DFT results

DFT-r2SCAN predicts that interstitial F at the coincidence interface of Al3Sc(111) with Ti-terminated TiN(111) (most stable site, one solute atom per 0.87 nm², matched at 1:4 surface cells, rotated by 0°, TiN strained by -3.4% and -3.4%) (remark: an idealized interface, with no sites tried inside the TiN) has a nearest Sc neighbor distance of the F solute of 1.97 angstrom, a nearest Ti neighbor distance of the F solute of 1.97 angstrom, a nearest N neighbor distance of the F solute of 2.58 angstrom, a Bader charge of solute F of -0.86 e, an atomic magnetic moment of the F solute, Hirshfeld partitioning of 0.00 μ_B and a fluorine solute atomic volume from Voronoi analysis of 10.9 Å³.
HSE06 (partly with r2SCAN force constants) + T-matrix and Boltzmann transport gives a Cl substitutional on C (ClC) in 4H-silicon carbide (space group P6$_{3}$mc) (polytype 4H, site C_h, q = +3, carrier scattering excluded, direction-averaged) (remark: the same calculation in r2SCAN missed its lab check on dopants that give free carriers; the defect's scattering is probably a little low; from a small supercell, whose images affect the defect strongly) a defect concentration at which κ$_{latt}$(300 K) is 10% below its defect-free value of 5.5e+18 per cm³ and a defect concentration at which κ$_{latt}$(300 K) is 50% below its defect-free value of 1.1e+20 per cm³.
optB88-vdW//rev-vdW-DF2 gives HCp adsorbed on the rhodium (211) surface (remark: the same calculation in rev-vdW-DF2 missed its lab check on binding energies) a harmonic Gibbs free energy of adsorption at 10 Pa and 200 °C of -1.35 eV, a harmonic Gibbs free energy of adsorption at 10 Pa and 300 °C of -1.07 eV and a harmonic Gibbs free energy of adsorption at 10 Pa and 400 °C of -0.80 eV.
r2SCAN with half a core hole predicts that an O atom (neighbours Ga at 1.90 Å (which has 5 O), In at 2.25 Å (6 O), In at 2.25 Å (6 O), In at 2.32 Å (5 O)) in low-density amorphous structure of InGaZnO$_{4}$ at 5.53 grams per cubic centimetre (pristine, quenched model 1, 1 eV broadening, energies calibrated against the measured ZnO peak) (remark: not checked against measurements; a learned potential made the glass) has an O K-edge XAS peak cross-section (1st of 3 peaks) of 1.01 Mb, an absolute height of the 2nd of 3 peaks in the oxygen K-edge absorption spectrum of 0.88 Mb and an O K-edge XANES intensity at the top of peak 3 of 3 (as a cross section) of 0.59 Mb.
optB88-vdW//r2SCAN+rVV10 gives RuO4 adsorbed on a full inhibitor layer of N,N-dimethylaniline (bound by PhNMe2 → C8H10N* + ½ H2; 1.9 per nm²) on clean (0001) surface of ruthenium (surface cell area 1.57 nm²) (remark: not checked against measurements; its electronic state is in doubt) an adsorption energy for molecular (undissociated) adsorption, negative if favorable of -2.31 eV.
DFT-r2SCAN predicts that wurtzite AlN with Sc on 25% of the cation sites ((0001) film at +3% biaxial strain, one quasi-random Al36Sc12N48 cell, single domain) (remark: not checked against measurements) has a substrate-clamped piezoelectric constant d$_{33}$,f in the out-of-plane direction of 17.44 pm/V.
r2SCAN+rVV10 gives wurtzite GaN with Li on 2.08% of the cation sites and Si on 4.17% of the cation sites (stress-free, one quasi-random Ga45Si2LiN48 cell, single domain) (remark: not checked against measurements) a piezoelectric coefficient e$_{33}$ of 0.80 C m⁻², a piezoelectric coefficient e$_{31}$ of -0.44 C m⁻², a piezoelectric coefficient e$_{15}$ of -0.31 C m⁻² and an e$_{31}$,f of -0.63 C m⁻².
PBEsol on HSE06 geometries gives N on the Al site (NAl) in wurtzite aluminum nitride (space group P6$_{3}$mc) (charge q = -2, electron spin 1, symmetry ≈ Cs) a net unpaired spin on all aluminum atoms combined of 0.17 electrons and a net unpaired spin on all nitrogen atoms combined of 1.83 electrons.
ωB97M-V/C-PCM//B3LYP-D4 predicts that the aqueous reaction HF + InCl2(PH2)(H2O) → PH3 + InFCl2(H2O) (undissociated molecules at 1 mol/L in pure water, no explicit solvent) (remark: checked against only a few measurements) has a free-energy change ΔG from reactants to products at 25 °C of 1.9 kJ mol⁻¹.
DFT-r2SCAN gives a Ga atom (with a share of the trapped electrons; neighbours O at 1.81, 1.93 and 1.95 Å; nearest metal Ga at 2.42 Å; 1.34 Å from the defect) at an O vacancy (charge 0; the missing O was bonded to 3 Ga; nearest metals Ga at 1.3 Å, Ga at 1.8 Å, Ga at 1.9 Å, Ga at 3.2 Å and Ga at 3.4 Å) in Ga$_{2}$O$_{3}$ in the amorphous phase (remark: not checked against measurements; a learned potential made the glass; includes a lasting rearrangement of the glass; with the core hole its sign may differ) an initial-state contribution to the Ga 1s binding energy shift from the average over Ga atoms in the defect-free film of -0.01 eV and an initial-state chemical shift of the Ga 1s XPS binding energy from the same atom's defect-free value of -0.08 eV.
DFT-r2SCAN gives P on Si's site next to interstitial H in Si2N2O (space group Cmc21) (charge 0) a Bader charge of one O atom 1.7 Å from the defect center of -1.59 e, a 2-atom average of the N net atomic charge (Bader) at 1.8 Å from the defect center of -2.22 e, a Bader charge on a single N atom at 2.6 Å from the defect centre, the lower of 2 distinct values there of -2.29 e, a Bader charge of one N atom 2.6 Å from the defect center (higher value of the 2 types at that distance) of -2.17 e, a Bader charge of one Si atom 2.6 Å from the defect center of 3.12 e and a Bader charge of one Si atom 2.7 Å from the defect center of 3.12 e.
ωB97X-D3(BJ) gives the TS of the ligand exchange SnCl$_{2}$(g) + Si$_{2}$H$_{6}$(g) → SnHCl(g) + SiH$_{3}$SiH$_{2}$Cl(g) (S = 0 pathway) a Sn···Cl separation in the bond undergoing cleavage of 2.55 angstrom, a Sn-Cl Mayer bond order (breaking bond) of 0.55, a Si···H separation in the bond undergoing cleavage of 1.71 angstrom, a Si-H Mayer bond order (breaking bond) of 0.45, a Sn-H distance (forming bond) of 1.89 angstrom and a Sn–H Mayer bond order (forming bond) of 0.47.